First-principles data

transition-state theory with Eckart tunneling on PBE0-D3(BJ)//ωB97X-D3(BJ) run on gas-phase protolysis RuCp2 + PH3 → Ru(PH2)Cp + CpH (remark: the same calculation in ωB97M-V missed its lab check on rates; another path may be far faster) finished: log10 k_HPL at 100 °C (k in cm³/molecule/s) = -40.6, log10 k_HPL at 200 °C (k in cm³/molecule/s) = -33.3, log10 k_HPL at 300 °C (k in cm³/molecule/s) = -28.7, log10 k_HPL at 400 °C (k in cm³/molecule/s) = -25.9
r²SCAN run on amorphous InGaZnO_x (In/Ga/Zn molar ratio 1/1/2), O atom (bonded to 2 In and 2 Ga; to 1 In and 2 Ga without the defect; 2.98 Å from the defect) at an O vacancy holding one H (charge +1; as H on metal; the missing O was bonded to 1 In and 2 Zn; nearest metals Zn at 1.9 Å, Zn at 1.9 Å, In at 2.8 Å, Ga at 3.2 Å and Ga at 3.4 Å) (remark: such values missed their lab check; a learned potential made the glass) finished: ¹⁷O C_Q = -3.30 MHz, ηQ = 0.46
HSE06 at r²SCAN's lattice run on GaN, P-for-N substitution next to a Mn-for-Ga substitution, charge +2, C3v symmetry, local vibrational mode: the highest of 2, mainly a stretch of Mn-P, in a phonon gap (remark: its lab check passed, but had no case like this) finished: harmonic wavenumber = 443 cm⁻¹
B3LYP-D4/C-PCM run on the second transition state in the aqueous cleavage of the Si-H bond of Si(SiH3)(OH)2-H (a cluster model of silicon) by F⁻ with NH4⁺, 3 further explicit waters, etchant at 1 mol/L, its parts already together, associative path; at this point: Si-H breaks and H transfer finished: Si-H bond distance (bond to the leaving group) = 1.947 Å, magnitude of the imaginary frequency ν‡ = 1057 cm⁻¹
LC-ωPBE-D3(BJ)/SMD//B3LYP-D4 run on the aqueous cleavage of the Zr-O bond of Zr(OH)3-OZr(OH)3 (a cluster model of ZrO2) by acid hydrolysis with H3O⁺, 1 further explicit water, etchant at 1 mol/L, hydrolysis (remark: this method missed its lab check; the change with temperature is unreliable; a structure keeps a stray imaginary mode; the metal has fewer neighbors than in many solids, so may react far more easily than its film; the metal may hold too few waters; with so few waters the barrier may be far off; ωB97M-V's barriers on metals are below measured ones; forms with a further bridge, which can be much lower, were left out) finished: log10 of the per-bond transition state theory rate in s⁻¹ at 80 °C in 1 M etchant = 5.2, log10 of the per-bond transition state theory rate in s⁻¹ at 160 °C in 1 M etchant = 6.5
r²SCAN-D4/SMD//B3LYP-D4 with no outer waters run on aqueous conversion of [Co(C4H3O6)(H2O)3] (octahedral, singlet, ligand bound by 1 alcohol O and 2 carboxyl O, protonated at alcohol O) to [Co(C4H3O6)(H2O)3] (octahedral, quintet, ligand bound by 1 alcohol OH and 2 carboxyl O, protonated at coordinated alcohol O), ligand, in any protonation state: L-tartrate (remark: not checked against measurements) finished: ΔG⦵ at 25 °C = 92.1 kJ/mol
rev-vdW-DF2 run on single Co adatom on clean TaC(100) (remark: the same calculation in r2SCAN+rVV10 missed its lab check on metal adatoms; functionals disagree on its spin) finished: Ead, free-atom reference (negative for exothermic adsorption) = -3.536 eV
r²SCAN+rVV10 run on Q³ α-cristobalite SiO₂(101) surface (4.9 SiOH nm⁻²), band of the bend of OH bonded to Si (the 2nd highest in wavenumber of 3 such; one mode per cell) at the reacting site after the step O-H* + Si(nPr)(OMe)3 → O-Si(OMe)3* + C3H8, slab model with a cell area of 1.6 nm² (remark: not checked against measurements; the product may have lower forms) finished: IR intensity per cell from the dynamic dipole normal to the surface = 10 km/mol
RPBE//r²SCAN+rVV10 run on clean (001) facet of m-WO₃, etch step *W + *OH + HBr(g) → *W-Br + H2O(g) (HBr turning OH into H2O; once the site has reacted with 1 HBr), in-plane supercell area: 1.08 nm2 (remark: not checked against measurements; other bonds change too) finished: best-site net reaction energy including product desorption, relative to the separated reactants = 0.34 eV
HSE run on 4H-SiC, vanadium-for-Si substitution next to a Cl-for-C substitution, 4H polytype, charge 0, spin 1, on the quasi-cubic site of C and the quasi-cubic site of Si, about Cs symmetry, nucleus: Si with 4 C at 1.85 to 1.93 Å, 2.7 Å from the atom with the most spin finished: ∫(ρ↑ − ρ↓) dV over the atom's Voronoi cell = 0.016 electrons, s contribution to the site's PAW-sphere spin magnetisation = 0.003 electrons, d-orbital spin population in the atom's PAW sphere = 0.006 electrons
optB88-vdW//rev-vdW-DF2 run on CH₂OH adsorbed on the Ir(211) surface precovered with 1.8 × 10^14 CH₂CHCH₂/cm², periodic surface cell of 1.09 square nanometres (remark: the same calculation in rev-vdW-DF2 missed its lab check on clean surfaces; an adsorbed state may be short-lived) finished: adsorption energy relative to that on the clean surface (positive = destabilized) = 0.15 eV
TASK run on H interstitial in the interfacial region of Al₂O₃ on In-terminated (001) InAs, 0.9 Å into the amorphous Al2O3 from interface 2, the lower cation-terminated (001) face of InAs against Al2O3, bonded to 1 O at charge +1, bonded to 1 Al at charge -1 (remark: one site in one model; shallow levels aren't counted; includes a wider rearrangement of the stack) finished: defect charge q stable over the whole InAs bandgap = 1 e
TASK on r²SCAN+rVV10 geometries run on shorted MIM capacitor with a wurtzite AlN(0001) dielectric and Pt(111) electrodes, 8 cation planes thick, fcc Pt strained to fit the film, abrupt single-domain model, with 1 N added for each outermost cation at its top interface, polarized away from the top interface (remark: not checked against measurements; an electrode reconstructed; an electrode reconstructed in the reference capacitor) finished: top-interface CBO shift from the stoichiometric-interface value = 0.60 eV
PBE0-D3(BJ)//ωB97X-D3(BJ) (ωB97X-V for some structures) run on the gas-phase silylation Ni(tmeda)Cl2 + SiH2Cl2 → Ni(SiHCl2)(tmeda)Cl + HCl, tmeda: tetramethylethylenediamine (remark: not checked against measurements) finished: enthalpy barrier at 298 K with respect to the free reactants on the triplet potential energy surface = 106.7 kJ/mol
transition-state theory on RPBE//r²SCAN+rVV10 run on Si₀.₅Ge₀.₅(100)-(2×1), with one Cl on each dimer atom, etch step H(g) → H (on the site's own Ge), with the surface's Ge-Si and Ge-Cl parted, and Si-Cl formed (the first reaction of H• near the Ge-Si back bond of (*Si)GeCl3; once the site has reacted with 2 Cl2), Ge site with initial d(Ge–Cl) = 2.17, 2.17, 2.17 Å and d(Ge–Si) = 2.52 Å, 1.22 nm² supercell (remark: r2SCAN+rVV10 missed its lab check on barriers; another bond may react more easily; includes the strain of a crowded layer; one random arrangement of the alloy; semilocal DFT tends to lower or remove radicals' barriers; the path was followed in a higher electronic state) finished: log10 of the gas-surface reaction rate per open site in s⁻¹ at 1 Torr and 25 °C, gas phase as the initial state = -2.7, log10 of the gas-surface reaction rate per open site in s⁻¹ at 1 Torr and 250 °C, gas phase as the initial state = 0.6, log10 of the gas-surface reaction rate per open site in s⁻¹ at 1 Torr and 600 °C, gas phase as the initial state = 2.4
rev-vdW-DF2 run on solid Cr(C14H17)2 (C14H17 has SMILES Cc1cc2c(C)c(C)c(C)c(C)c2[cH-]1), molecular crystal, sp. gr. C2/c, Z(primitive) = 2 (remark: this method missed its lab check on differences between like compounds; this functional's sublimation energies depend on the pseudopotentials) finished: magnitude of the static lattice energy (vibrations neglected) = 156.0 kJ/mol, subl. enthalpy (298 K, ΔE_static − 2RT approximation) = 151.0 kJ/mol, negative of the intermolecular contribution to the lattice energy (−U_inter) = 174.6 kJ/mol, negative of the intramolecular strain energy in the crystal = -18.6 kJ/mol
r²SCAN run on hexagonal La₂O₃ (#164), Si-for-La substitution next to an Al-for-La substitution, charge state -1 finished: Bader partial charge q on one lanthanum atom lying 5.4 Å from the defect center = 2.08 e, Bader partial charge q on one lanthanum atom lying 5.7 Å from the defect center = 2.09 e
r²SCAN run on amorphous Ga-Zn oxide (Ga:Zn = 1:2), Zn atom (bonded to 4 O; 2.48 Å from the defect) at interstitial H (charge -1; as a hydroxyl; nearest metals Zn at 2.5 Å, Ga at 2.5 Å, Zn at 2.6 Å, Zn at 2.7 Å and Zn at 3.0 Å) (remark: not checked against measurements; a learned potential made the glass; metals trap two of the electrons, and in HSE06 such forms are almost never as stable as charge +1; includes a lasting rearrangement of the glass; without the cell's charged background, about 0.2 eV higher per unit of positive charge; with the core hole its sign may differ) finished: initial-state chemical shift of the Zn 1s binding energy from its mean in the defect-free film = 0.23 eV, Zn 1s binding energy shift without final-state effects, relative to the same atom in the absence of the defect = -0.02 eV
HSE06 on r²SCAN geometries run on amorphous InGaZnO_x (In/Ga/Zn molar ratio 3/2/1), O atom (bonded to 1 Ga and 2 Zn; 3.32 Å from the defect) at an O vacancy (charge 0; the missing O was bonded to 2 In, 1 Ga and 1 Zn; nearest metals Ga at 1.5 Å, In at 2.1 Å, In at 2.6 Å, Zn at 2.9 Å and Zn at 3.0 Å) (remark: such values missed their lab check; a learned potential made the glass) finished: ¹⁷O C_Q = 5.21 MHz
r²SCAN-D4//ωB97X-D3(BJ) run on silyl-transfer reaction ZrF₄ + SiHCl₃ → Zr(SiCl₃)F₃ + HF in the gas phase (remark: not checked against measurements; DFT didn't confirm the whole path) finished: enthalpy of the singlet transition state for step 1 of 2 relative to the separated reactants at 298 K = 156.4 kJ/mol
ωB97M-V//ωB97X-D3(BJ) run on gaseous W(CO)5(NH3), name: amminepentacarbonyltungsten (remark: not checked against measurements) finished: adiabatic electron affinity for forming the anion as weakly bound fragments = 0.85 eV, vertical detachment energy (VDE) of the anion as a loosely bound fragment complex = 2.28 eV
r²SCAN run on amorphous InZnO_x (In/Zn = 1/1), O atom (bonded to 3 In and 1 Zn at 2.15 to 2.20 Å), defect-free, melt-quenched sample 6 (remark: such values missed their lab check; a learned potential made the glass; the sign means little, as η is near 1) finished: ¹⁷O C_Q = -3.57 MHz, ηQ = 0.96
ωB97X-D3(BJ) run on reactant complex of the gas-phase oxidative addition MoHCp(CO)2 + N2H4 → MoH(NH2)2Cp(CO)2, singlet state finished: molar entropy at 298 K and 1 bar referenced to the isolated reactants = -170.5 J/(mol K), sum of Hirshfeld charges on the atoms of the first reactant = -0.21 e
r²SCAN run on RhSi (#62), Iᵢ migration, relaxed state I sitting on a Si site, Si expelled, highest migration saddle along [010], I surrounded by 5 Rh and 4 Si, host Rh and Si atoms moved off lattice positions finished: lower local-mode energy ħω_⊥ of iodine transverse to the path (frozen host) = 18 meV, higher I vibrational frequency ħω normal to the jump path in a rigid host lattice = 24 meV
r²SCAN+rVV10 run on short-circuited Hf(0001)/ZrO₂(001)/Hf(0001) capacitor with a polar Pca2_1 film, 8 cation planes thick, hcp Hf strained to fit the film, abrupt single-domain model, polarization counted from cubic fluorite, at the interface that the polarization points toward (remark: not checked against measurements; the film reconstructed here) finished: areal density of contacts between oxygen in the film and hafnium in the electrode = 22.5 per nm², shortest contact distance between film O and electrode Hf atoms = 2.14 Å, average O(film)–Hf(electrode) contact distance = 2.25 Å, areal density of contacts between zirconium in the film and hafnium in the electrode = 28.8 per nm², shortest contact distance between film Zr and electrode Hf atoms = 3.01 Å, average Zr(film)–Hf(electrode) contact distance = 3.48 Å
HSE06 ΔSCF on r²SCAN geometries run on amorphous InGaZnO_x (In/Ga/Zn molar ratio 5/1/6), O atom (neighbours Zn at 1.97 Å (which has 4 O), In at 2.20 Å (3 O), In at 2.23 Å (6 O), In at 2.41 Å (6 O); 2.62 Å from the defect) at an O vacancy (charge 0; the missing O was bonded to 1 In and 2 Zn; nearest metals In at 1.3 Å, Zn at 1.7 Å, Zn at 2.7 Å, Zn at 2.8 Å and Zn at 3.2 Å) (remark: not checked against measurements; a learned potential made the glass; includes a lasting rearrangement of the glass) finished: XPS chemical shift ΔEb of the O 1s level relative to its mean in the defect-free film = 0.10 eV
r²SCAN+rVV10 run on Lu substituting for W in free-standing monolayer 2H-WS₂ (remark: not checked against measurements) finished: zero-charge defect formation energy, elemental metal reservoirs hcp Lu and bcc W = 0.38 eV
HISS run on rhombohedral LaAlO₃ (#167), Bi-for-Al substitution, spin-polarized, total moment 0 μB at charge state +2 and 1 μB at charge state +1 (remark: one charge is never the lowest (negative U); this method missed its lab check) finished: ε(+/2+) − Ev = 3.76 eV, Ec − ε(+/2+) = 2.40 eV
harmonic transition-state theory on r²SCAN+rVV10//rev-vdW-DF2 run on reaction Cu(dmap)2* → Cu(CH3N(CH3)CH2CH(CH2)O)(dmap)* + H* on Al-terminated θ-CuAl2(001) precovered with 16.4 H per nm², 1.83 nm² cell, dmap: 1-dimethylamino-2-propoxide (remark: the same calculation in rev-vdW-DF2 missed its lab check on clean surfaces' barriers; the surface itself rearranges; a bond is so stretched that an adsorbate may be little more than its pieces; the layer rearranges into a higher form than its reference, and a lower one may exist; an adsorbed state may be short-lived; it may split as it lands; the barrier may be far too high, as the path may not begin at the reactant's lowest pose; may include a further rebuilding of the surface; may be too fast, as any rise to the separated fragments isn't counted) finished: log₁₀ of the forward rate constant kf (s⁻¹) at 200 °C = -24.5, log₁₀ of the forward rate constant kf (s⁻¹) at 300 °C = -17.8, log₁₀ of the forward rate constant kf (s⁻¹) at 400 °C = -13.1
r²SCAN+rVV10 run on isolated Ni adatom at the B-type step (triangular microfacet) on Au(111) (remark: the adatom is metastable, as it's lower once it enters or rearranges the surface) finished: adsorption energy difference between the foot of the step and the terrace (step minus terrace, negative if the step is favored) = -0.711 eV
BEEF-vdW + harmonic transition-state theory on rescaled rev-vdW-DF2 geometries and vibrations run on B diffusing outward at the Mo(100) surface, B_sub → B_ads at 1.3 atoms nm⁻², minimum-energy sites, subsurface site taken within the first 2.15 Å (remark: not checked against measurements; a host atom moved far off its site; metastable, as a structure with a displaced host atom lies lower; the saddle leads to a state with a displaced host atom) finished: log₁₀ rate constant (s⁻¹) at 200 °C = 7.1, log₁₀ rate constant (s⁻¹) at 300 °C = 8.1, log₁₀ rate constant (s⁻¹) at 400 °C = 8.9
PBEsol ΔSCF on r²SCAN+rVV10 geometries run on clean AlN(10-10) surface, C atom (bonded to 3 C and Ru; one of 2 alike) of intact adsorbed Ru(EtCp)2, surface coverage 0.59 nm⁻² (remark: not checked against measurements; partly dissociated, with a bond stretched by over 18%) finished: core-level C 1s binding-energy shift (relative to C bonded to 3 C and Ru in gaseous Ru(EtCp)2) = -0.41 eV